Calculations on CoPtNi2 (#99) with r²SCAN yield a magnetic moment per atom of 0.92 μB/atom.
Calculations on Al at the Cd position (AlCd) in Cd2Zn2SSe3 (#38) (site fraction 1/8) with r²SCAN yield an a-axis length of 4.105 Å, a b-axis lattice constant of 8.231 Å, a length of lattice vector c of 11.72 Å, an average distance from the dopant site to its 4 nearest neighbors of 2.401 Å and a relative change in mean atomic volume of -0.125 %.
Calculations on a neutral Mn antisite on the Y site in YMnCo$_{4}$ (F-43m) (relative to the pure elements, supercell of 24 atoms) with GGA-PBEsol yield an energy of formation of 1.48 eV.
With HSE12s, we obtain for a (11-20) slab of SrAuAs (#187) (d_slab = 4.4 Å) a computed direct gap Eg,dir of 0.485 eV.
In experiments on Sb2Se2Te (R-3m), a = 4.105 Å (tetradymite type). With r²SCAN+rVV10, we obtain for Sb2Se2Te (#166) an a-axis length of 4.116 Å and a length of lattice vector c of 29.68 Å.
Calculations on KLiCu2Br4 (I222) with HSE yield a mean atomic volume of 29.5 Å3/atom.
With r²SCAN+D3(BJ), we obtain for Nb at the vanadium position (Nb_{V}) in VTe2H (#160) (site fraction 1/13) an a-axis length of 3.449 Å, a length of lattice vector c of 21.77 Å, an average distance from the dopant site to its 3 nearest neighbors of 2.030 Å and a relative change in mean atomic volume of 0.827 %.
Calculations on Pt3Ni5 (#123) with MEAM (force field) yield a stiffness matrix element C44 of 99.36 GPa, a ν_VRH of 0.355, a longitudinal sound speed in the polycrystalline material of 4.599 km/s, an isotropic aggregate VS of 2.181 km/s and an elastic-constant Debye temperature TD of 313.6 K.
Calculations on a (0 0 1) slab of BiAsS3 (#62) (d_slab = 19.5 Å) with HISS yield an ionization potential of 6.17 eV.
Calculations on a (1 0 0) slab of TaAlB (#63) (d_slab = 9.9 Å) with HSE (remark: doubtful: it includes the strain energy of another functional's geometry) yield an E_surf of 3.15 J/m^2.
With HSEsol, we obtain for a neutral W-site vacancy (VW) (site 1 of 2) in W2Ru3Ir3 (#6) (periodic cell with 32 atoms) a near-Fermi-level density of states (DOS, window half-width ≈ 0.4 eV) of 0.533 states/eV per atom.
With HSEsol, we obtain for a (1 0 1) slab of Ti3Ru2Cu (#123) (d_slab = 8.7 Å) a computed band gap Eg of 0.00 eV.